DFT results

Calculations on ordered Ga0.5Al0.5P0.75As0.25 (space group Cm) (+1% uniaxial deformation along [001]) with PET-OMAD-S (machine-learned potential) yield an energy relative to the unstrained cell of 0.691 meV/atom and a uniaxial stress, positive in tension of 1.082 GPa. With PET-OMat-S (machine-learned potential), we obtain for YbCrMnBi2 (space group P3m1) (+3% biaxial strain in the (0001) plane) (remark: doubtful: it relaxed to a cell whose proportions differ from the given one's by over 8%) an energy relative to the unstrained cell of 5.685 meV/atom and a mean in-plane stress, positive in tension of 0.657 GPa. With GGA-PBEsol, we obtain for BiScO3 (space group R3c) (-1% biaxial strain in the (0001) plane) an energy relative to the unstrained cell of 2.420 meV/atom and a mean in-plane stress, positive in tension of -2.908 GPa. With MACE-MPA-0 (machine-learned potential), we obtain for Ti2CoNiSi2 (space group Amm2) (+1.5% biaxial strain in the (010) plane) an energy relative to the unstrained cell of 4.798 meV/atom and a mean in-plane stress, positive in tension of 3.835 GPa. Calculations on ordered BiSbSe1.5Te1.5 (space group Pm) (sheared by +1.5% between the [100] and [010] axes) with PBE+D3(BJ) yield an energy relative to the unstrained cell of 0.624 meV/atom and a shear stress of 0.447 GPa. Calculations on perovskite-type YRh3B (space group Pm-3m) ((110) biaxial strain, ε = +3%) with SevenNet-l3i5 (machine-learned potential) yield an energy relative to the unstrained cell of 17.90 meV/atom and a mean in-plane stress, positive in tension of 6.439 GPa. Calculations on ordered YSc0.5Al0.5N2 (space group R-3m) ((10-10) biaxial strain, ε = +1%) with GGA-PBE yield an energy relative to the unstrained cell of 2.547 meV/atom and a mean in-plane stress, positive in tension of 3.264 GPa. With PET-OMat-S (machine-learned potential), we obtain for TiNbN2 (space group P2/m) ((001) biaxial strain, ε = -0.8%) an energy relative to the unstrained cell of 1.509 meV/atom and a mean in-plane stress, positive in tension of -2.954 GPa. Calculations on TiTaNbMo3 (space group Cmm2) (sheared by +1.5% between the [001] and [010] axes) with PET-OMat-S (machine-learned potential) yield an energy relative to the unstrained cell of 0.771 meV/atom and a shear stress of 0.998 GPa. Calculations on a sheet of GeAsSe (+2% uniaxial strain in its plane, at right angles to a shortest lattice vector, other dimensions held) with GGA-PBE yield an energy relative to the unstrained cell of 1.657 meV/atom and a uniaxial stress, positive in tension of 0.694 N/m. Calculations on a nanosheet of MoSSe (ε_biax = +1% in plane) with MACE-MPA-0 (machine-learned potential) yield an energy relative to the unstrained cell of 2.898 meV/atom and a mean in-plane stress, positive in tension of 1.469 N/m. With r²SCAN, we obtain for KCdSb (space group P4/nmm) ((001) biaxial strain, ε = +3%) (remark: doubtful) an energy relative to the unstrained cell of 6.292 meV/atom. Calculations on PtSn3P2 (space group P1) ((001) biaxial strain, ε = -2.4%) with PET-MAD-S 1.6 (machine-learned potential) yield an energy relative to the unstrained cell of 11.63 meV/atom and a mean in-plane stress, positive in tension of -3.400 GPa. Calculations on KLaHf2O6 (space group I-42m) (+3% uniaxial strain along [001]) with MACE-MPA-0+D3(BJ) (machine-learned potential) yield an energy relative to the unstrained cell of 9.053 meV/atom and a uniaxial stress, positive in tension of 6.871 GPa. With MACE-MPA-0 (machine-learned potential), we obtain for ZnMn3O7 (space group R-3) ((0001) biaxial strain, ε = -1%) an energy relative to the unstrained cell of 2.465 meV/atom and a mean in-plane stress, positive in tension of -3.484 GPa. Calculations on ordered Na0.5Li0.5IrO2 (space group P2/m) ((010) biaxial strain, ε = -1.2%) with SevenNet-0 (machine-learned potential) yield an energy relative to the unstrained cell of 1.169 meV/atom and a mean in-plane stress, positive in tension of -1.338 GPa. With PET-OMat-S (machine-learned potential), we obtain for Co3Ge2Se2 (space group R-3m) (+2.4% axial strain along [0001] at fixed cross-section) an energy relative to the unstrained cell of 3.831 meV/atom and a uniaxial stress, positive in tension of 3.256 GPa. With SevenNet-l3i5 (machine-learned potential), we obtain for Zr2OsCu (space group P4/mmm) (-0.8% uniaxial deformation along [110]) (remark: doubtful: it relaxed to a cell whose proportions differ from the given one's by over 8%) an energy relative to the unstrained cell of 0.416 meV/atom and a uniaxial stress, positive in tension of -0.939 GPa. With GGA-PBE, we obtain for ordered Ga0.75Al0.25N (space group Cm) ((001) biaxial strain, ε = -1%) an energy relative to the unstrained cell of 2.611 meV/atom and a mean in-plane stress, positive in tension of -3.576 GPa. Calculations on 2H graphite (C) ((0001) biaxial strain, ε = +3%) with r2SCAN+rVV10 yield an energy relative to the unstrained cell of 58.79 meV/atom and a mean in-plane stress, positive in tension of 33.50 GPa. With MACE-MPA-0 (machine-learned potential), we obtain for CoPdNiSi6 (space group Imm2) (+1.6% uniaxial deformation along [010]) an energy relative to the unstrained cell of 0.885 meV/atom and a uniaxial stress, positive in tension of 1.265 GPa. Calculations on Al2NP (space group R3m) ((0001) biaxial strain, ε = -0.75%) with GGA-PBE yield an energy relative to the unstrained cell of 1.248 meV/atom and a mean in-plane stress, positive in tension of -1.622 GPa. With GGA-PBEsol, we obtain for Al2TiO5 (space group Cmc21) (+3% uniaxial deformation along [010]) an energy relative to the unstrained cell of 7.254 meV/atom and a uniaxial stress, positive in tension of 7.742 GPa. With MACE-MPA-0 (machine-learned potential), we obtain for Ti2Hf3Nb2C7 (space group Imm2) ((001) biaxial strain, ε = +1.5%) an energy relative to the unstrained cell of 9.176 meV/atom and a mean in-plane stress, positive in tension of 8.296 GPa.